interstitial H near the interface of SiO<sub>2</sub> with the ±c faces of 4H-SiC, 4.1 Å into the amorphous SiO2 from interface 2, the C face, (000-1), of 4H-SiC against SiO2, bonded to 1 O at charge +1, bonded to 1 Si at charge -1 | TASK (remark: one site in one model; the same calculation in HSE06 missed its lab check) | +1/-1 trap level above the valence band edge of 4H-SiC 2.55 eV